1. tetragonal Pt₃CuAl₂ (P4/mmm), (110) slab, 4.0 Å slab: DFT-HSE06 (remark: doubtful) WF 4.72 eV
2. BaAg (Pnma), (010) surface, 7.3 Å film: DFT-PBEsol WF 2.63 eV
3. CoPt₂Cu, (110) slab, thickness ~8 Å, Ir replacing the outermost Co atoms: vdW-DF2 WF 5.71 eV
4. TaV₅C₄, (100) slab, thickness t ≈ 12 Å (ordered-cell indices), W substitution at the outermost V sites: WC WF 4.51 eV
5. HgTl, (110) film, about 11 Å thick, with Li for the outermost Hg: HSE03 WF 3.42 eV
6. rhombohedral Co₂AgSn₄ (R3̄m), (101̄1) slab, 3.6 Å slab: r2SCAN+rVV10 WF 4.37 eV
7. triclinic CoPt₄Cu₅ (P1̄), (100) slab, 8.5 Å slab: DFT-HSE06 WF 4.84 eV
8. MgRhZn, (001) slab, thickness t ≈ 14 Å (ordered-cell indices), Ag substitution at the outermost Mg sites: DFT-r2SCAN WF 4.83 eV
9. tetragonal Sc₆RuCo (I4/mmm), (100) slab, 6.7 Å slab: DFT-HSE06 (remark: doubtful) WF 3.35 eV
10. Ca2Pd2Ag (Immm), (100) surface, 6.7 Å film: HSE12s+SOC WF 3.37 eV
11. Zr₂NbAg, (110) slab, ≈7-Å-thick layer: DFT (LDA) WF 3.91 eV
12. CaCuIn2 (Cmcm), (010) surface, 10.6 Å film: vdW-DF3-opt1 WF 3.09 eV
13. tetragonal TaNb₆ (I4/mmm), (100) slab, 6.5 Å slab: DFT-r2SCAN (remark: doubtful: the cells may differ in a second way, such as a distortion that only some of them made, so their differences needn't come from the stated change) WF 3.65 eV
14. BaCu2Al (Pmmn), (010) surface, 13.9 Å film: TM WF 3.42 eV
15. tetragonal BaIr₂As₂ (I4/mmm), (101) slab, 15.4 Å slab: DFT-HSE06 WF 3.85 eV
16. Mg2Ni4C (I41/amd), (001) surface, 16.8 Å film: BLYP WF 3.07 eV
17. ZrCu2Sn (P63/mmc), (10-10) surface, 7.4 Å film: DFT-PBEsol WF 3.60 eV
18. DyNiIn2 (Cmcm), (010) surface, 10.2 Å film: DFT-PBEsol WF 3.17 eV
19. BaCaNi (P21/m), (010) surface, 4.2 Å film: DFT-PBEsol WF 2.58 eV
20. rhombohedral GeSi₃C (R3̄m), (112̄0) slab, 5.4 Å slab: DFT-PBEsol WF 4.61 eV
21. MnAu2Ga (Fm-3m), (110) surface, 8.9 Å film: optPBE-vdW WF 4.84 eV
22. Ta2NbC3 (P-3m1), (10-10) surface, 5.4 Å film: MS1 WF 4.15 eV
23. tetragonal TiNb (I4/mmm), (110) slab, 14.7 Å slab: DFT-r2SCAN WF 3.43 eV
24. CuPtSb (Cmce), (001) surface, 12.9 Å film: DFT-r2SCAN WF 4.74 eV
25. trigonal AuAg₂In (P3̄m1), (101̄0) slab, 13.1 Å slab: DFT-r2SCAN WF 4.26 eV
26. monoclinic TiNiCu₂ (P2₁/m), (010) slab, 3.8 Å slab: DFT-PBEsol WF 4.41 eV
27. orthorhombic LaIrAl (Pnma), (010) slab, 6.4 Å slab: DFT-HSE06 WF 3.17 eV
28. tetragonal Nb₂WSi₂ (P4/mbm), (100) slab, 9.8 Å slab: HSE12s WF 4.45 eV
29. Bi₂Sb₄SeTe₈, Se_Sb (q = 0) defect (site 3 of 4) in a sheet, supercell size: 30 atoms: DFT-PBEsol (remark: doubtful) WF 4.84 eV
30. IrNiO4, (010) film, about 12 Å thick ({110} on the underlying tetragonal axes), with C for the outermost O: DFT-HSE06 (remark: doubtful) WF 5.72 eV
31. orthorhombic Sn₂SSe₂Te (Imm2), (110) slab, 10.9 Å slab: DFT-HSE06 WF 4.82 eV
32. tetragonal YFe₄As₂ (P4₂/mnm), (100) slab, 7.1 Å slab: DFT-PBEsol WF 4.60 eV